Simulation summary

We ran VASP (PBEsol) on WS2, doped with 10^20.4 cm⁻³ Nb, grown at 700 °C with anion share 1 (remark: an upper limit) and found that its log10 of the compensating charge concentration in cm⁻³ is 12.